Calculated properties

paraelectric SbSI, r2SCAN+rVV10 optimized structure by DD-r²SCANH with spin-orbit coupling -> calculated least direct gap 2.30 eV; vs experiment: smallest direct gap = 1.88 eV (paraelectric, along c, 298 K, E parallel to c, absorption edge)
cristobalite-like BPO4, at the r2SCAN geometry by G₀W₀@r²SCAN -> calculated least direct gap 11.52 eV
MgAl2O4 spinel, at the r2SCAN geometry by r²SCAN0 -> calculated least direct gap 8.44 eV
rutile RuO2 by r²SCAN0 -> calculated least direct gap 2.10 eV